## the aqueous cleavage of the Si-N bond of Si(NHSiH3)2(NH2)-NHSiH3 (a cluster model of silicon nitride) by OH⁻ with N(CH3)4⁺, 3 further explicit waters, etchant at 1 mol/L, its parts already together, associative path
PBE0-D3(BJ)/SMD//B3LYP-D4 results
remark: this method missed its lab check; the change with temperature is unreliable; ωB97M-V's Si-N barriers are far below those from measured etch rates
log10 of the Eyring rate per bond in s⁻¹ (80 °C, 1 mol/L of preassociated etchant): 4.1

## Si–Si bond of the Si cluster SiHF2–SiH3 oxidized by aqueous H2O2 in the presence of F⁻, stepwise oxidation mechanism, with 3 additional explicit waters, etchant as a preformed complex at 1 M
ωB97M-V/C-PCM//B3LYP-D4 results
remark: this method missed its lab check; the change with temperature is unreliable
log10 of the Eyring rate per bond in s⁻¹ (80 °C, 1 mol/L of preassociated etchant): 4.3